We ran rev-vdW-DF2 on PdO2 (P63mc) (+1.5% biaxial strain in the (0001) plane, other dimensions held) and found that its theoretical E_g is 0.89 eV. When In₃P₂As (No. 115) is calculated with AM05 (remark: doubtful: it includes the strain energy of another functional's geometry), the E_form is -0.21 eV per atom.